bare Ru(0001) versus amorphous HfO2 with 6.7 OH per nm², initial uptake of tetrakis(dimethylamido)hafnium after the inhibitor bis(dimethylamino)dimethylsilane (100 Pa; a full layer wherever it stays), precursor at 10 Pa | transition-state theory on optB88-vdW//r2SCAN+rVV10 (no better than guessing on published processes) (remark: r2SCAN+rVV10 missed its lab check on sticking probabilities; first steps on ideal surfaces, not a film's selectivity; one patch of a glass that a learned potential made; the limits are for a further step that takes 1 s or no time; this approach missed its lab check on selectivity; uptake on HfO2 is rough; uptake on Ru(0001) may be too high) | lower estimate of log10 of the relative uptake rate, Ru(0001) vs. HfO2, at T = 150 °C: -8.7 | lower estimate of log10 of the relative uptake rate, Ru(0001) vs. HfO2, at T = 250 °C: -6.9 | lower estimate of log10 of the relative uptake rate, Ru(0001) vs. HfO2, at T = 350 °C: -5.7 | orders of magnitude by which uptake on Ru(0001) is faster than on HfO2 at 150 °C, upper limit: -1.7 | orders of magnitude by which uptake on Ru(0001) is faster than on HfO2 at 250 °C, upper limit: -1.2 | orders of magnitude by which uptake on Ru(0001) is faster than on HfO2 at 350 °C, upper limit: -0.8